Calculated properties

| Compound | System | Theory | Remark | Result |
|---|---|---|---|---|
| bare GaAs(110) surface | reaction AsH2C(CH3)3(g) → AsHC(CH3)3* + H* (dissociative adsorption; AsHC(CH3)3 goes to the Ga atom and H to the As atom) at two bonded surface atoms (bare Ga and bare As), 1.35 nm² cell | r2SCAN+rVV10 | - | length of the new As-Ga bond in the product 2.45 Å; length of the new H-As bond in the product 1.51 Å |
| Nb_Si in PtSi(011) (Si termination, depth 3.1 Å) | axes b < a < c, Nb relaxes off the site | BEEF-vdW on rescaled rev-vdW-DF2 geometries | the same calculation in rev-vdW-DF2 missed its lab check on pure metals | substitution energy (Nb taken from solid Nb, Si returned to solid Si) 1.26 eV; segregation energy (from the like site 5.1 Å deep, negative if this site is favored) -0.61 eV |
| C-type Sc2O3 | Ir on the Sc site, on the 8a site with 6 O neighbours at a mean 2.12 Å | DD-RSH-CAM | - | emission width at 300 K (electron capture at charge +1) 0.71 eV |
| second intermediate in the aqueous oxidation of the Si-Si bond of SiF3-SiH2OH (a cluster model of silicon) by H2O2 | 3 further explicit waters, etchant at 1 mol/L, multistep oxidation; at this point: adduct | ωB97M-V/SMD//B3LYP-D4 | - | Si-Si Wiberg bond order (bond to the leaving group) 0.86; intrinsic atomic orbital charge on the central Si 1.62 e; intrinsic atomic orbital charge on the leaving Si 0.73 e; Si-O Wiberg bond order (new bond) 0.46 |
| GaN | defect pair of F on the N site and Al on the Ga site, charge 0, atom: N with 1 Al at 1.85 Å and 3 Ga at 1.95 to 1.97 Å, 1.9 Å from the defect | HSE06 ΔSCF on r2SCAN geometries | such values missed their lab check | core-level N 1s binding-energy shift (relative to the perfect crystal) 0.07 eV |
| C54 TiSi2(001)/3C-SiC(111) (Si-terminated) coincidence interface with Co at a substitutional Si site | one solute atom per 0.59 nm², matched at 3:7 surface cells, rotated by 10.7°, SiC strained by 1.6% and 1%, with a the shortest axis and c the longest | RPBE | not checked against measurements; an idealized interface, with no sites tried inside the SiC | segregation energy from a substitutional site in bulk TiSi2 (negative if bound) (most stable site) -2.47 eV |
| reaction Ru(cymene)(chd)* → Ru(chd)* + cymene* on Ru(0001) precovered with 3.8 NH per nm² | 1.59 nm² cell, chd: 1,3-cyclohexadiene, cymene: p-cymene | RPBE//rev-vdW-DF2 | DFT didn't follow the whole path; the saddle is mainly another motion than the bond's breaking; the reactant is unbound in this method, so this means little | activation barrier from the adsorbed reactant 2.45 eV |
| EtOH adsorbed on AlN(0001), with three F for every four top Al atoms | coverage 1.00 per nm², intact | r2SCAN+rVV10 | not checked against measurements; the slab has an unscreened polarization field; a bond of the surface opens | adsorption energy (negative if bound) -2.62 eV |